Computed values

At the DFT (LDA) level, SiBiSe3 in P-31m shows a CBM effective mass of 0.28 m₀.

According to DFT-PBEsol, CsKAgF5 in Pmmm has a formation energy from the elements of -1.96 eV/atom.

At the DFT-r2SCAN level, LaTaN2O in Fmm2 shows a cell volume per atom of 13.2 Å³ per atom.

At the PBEsol+DMFT level, HfTi2N2 in C2/m shows a largest lasting magnetic moment of any d shell in the paramagnetic regime of 0.084 μ_B, a largest equal-time local magnetic moment of any d shell of 1.505 μ_B and a quasiparticle mass enhancement of 1.142.

According to DFT-PBEsol, NaBeAs in P-6m2 has a calculated Eg (direct) of 1.204 eV.

At the SevenNet-0+D3(BJ) (machine-learned potential) level, Cs2YbCl4 in I4/mmm (-0.75% equibiaxial strain in (001)) shows an energy relative to the unstrained structure of 0.639 meV/atom and an average in-plane normal stress (+ tensile, − compressive) of -0.395 GPa.

At the r2SCAN+D4 level, T′-La2CuO4 in I4/mmm (+3% biaxial strain in the (110) plane) shows an electronic DOS in a window of about ±0.2 eV centered on the Fermi energy of 0.108 states/eV per atom, an energy relative to the unstrained structure of 22.44 meV/atom and an average in-plane normal stress (+ tensile, − compressive) of 8.061 GPa.

According to DFT-PBEsol, HfTi2Pt9 in P-3m1 has a longitudinal acoustic velocity (polycrystalline average) of 4.798 km s⁻¹, a polycrystalline transverse sound velocity of 2.570 km s⁻¹ and a Debye temperature ΘD from the average sound velocity of 345.1 K.

At the DFT-PBEsol level, CsKAuSb in Ama2 shows a formation energy from the elements of -0.47 eV/atom.

According to DFT-r2SCAN, Sr2LaTaO6 in R-3 (remark: without LO-TO splitting) has a top zone-centre optical mode of 777 cm-1.

According to GW (G0W0 from r2SCAN), Sr4SbCl5 in Immm (in the Ba4SbCl5 lattice) has a calculated Eg (direct) of 3.099 eV.

At the DFT-r2SCAN level, In5AlAs6 in P3m1 (under uniaxial strain of -0.75% in the [1-100] direction) shows a min. optical phonon freq. at Γ (imag. as negative) of 29.39 cm-1.